BaInAlO4 (#107) was studied in DFT (r2SCAN), where its lowest q = 0 optical phonon frequency ν_opt (minus sign if imaginary) equals -113.9 cm⁻¹. Within DFT (r2SCAN), Ba2AlO3Br (#129) is found to have a Θ_D (elastic) of 284.9 K. PdAgCu3 (#15) was studied in DFT-PBEsol, where its enthalpy of formation equals -0.02 eV per atom. Within rev-vdW-DF2, Ru3Ni (#25) (-0.75% biaxial strain parallel to (001)) is found to have an average volume per atom of 12.9 A^3/atom.